Computed values

At the TASK level, a Si dangling bond (backed by two Si and one O) near the interface of SiO2 on Si(001) under 1.5% biaxial tension (0.8 Å into the Si from interface 2) (remark: one site in one model; one charge is only metastable; the same calculation in HSE06 failed its lab check) shows an ε(0/-1) − E_VBM, Si of 1.20 eV.